Experimentally, unstrained ZnS (cubic, F-43m) has a band gap of 3.8 eV (single crystal). We ran r2SCAN+D3(BJ) on 15R-zinc sulphide (R3m) (ε_[11-20] = +3.6%, uniaxial) and found that its calculated electronic band gap is 2.62 eV.

We ran hybrid DFT (HSE06) on Lu2TaNbSe8 (C2) and found that its calculated electronic band gap is 0.36 eV.

Measurements on unstrained CuGaS2 (chalcopyrite, I-42d) find a band gap of 2.38 eV (298 K). We ran DFT-PBEsol on chalcopyrite copper gallium sulfide (I-42d) (ε_biax = +1.5% in the (001) plane, all other strains zero) and found that its calculated electronic band gap is 0.65 eV.

We ran HSE12s on HfMoS3Te (P3m1) (4 GPa) and found that its calculated electronic band gap is 0.00 eV.

When Ca3Al2Te6 (R3) is calculated with DD-RSH-CAM, the calculated electronic band gap is 1.73 eV.

When Ga5As4Sb (I-4) is calculated with r2SCAN0, the calculated electronic band gap is 1.98 eV.

We ran hybrid DFT (HSE06) on ZrGe2N4 (R3m) and found that its calculated electronic band gap is 2.07 eV.

When Mg2SSe (R-3m) (ε_biax = -3% in the (0001) plane, all other strains zero) is calculated with BEEF-vdW, the calculated electronic band gap is 2.03 eV.

When B19 VPt is calculated with SCAN, the calculated electronic band gap is 0.00 eV.

Experiment gives unstrained WO3 (P21/c) a band gap of 2.8 eV (approximate). We ran hybrid DFT (HSE06) on tetragonal tungsten(VI) oxide (P4/ncc) (ε_[110] = -3%, uniaxial) and found that its calculated electronic band gap is 2.53 eV.

When IrCuGa4 (I422) is calculated with hybrid DFT (HSE06), the calculated electronic band gap is 0.00 eV.

We ran HISS on K2Li2SnTe4 (Fmm2) (ε_biax = +3.6% in the (001) plane, all other strains zero) and found that its calculated electronic band gap is 2.10 eV.

We ran WC on SrMg2P2 (P-3m1) and found that its calculated electronic band gap is 1.39 eV.

When Ga2S2Se (I41md) is calculated with sX-LDA, the calculated electronic band gap is 3.03 eV.

We ran DD-r2SCANH on LiZrRhPb (F-43m) and found that its calculated electronic band gap is 1.56 eV.

When AuAlS2 (R-3m) ((0001) plane strained biaxially by +1%) is calculated with mBJ, the calculated electronic band gap is 2.54 eV.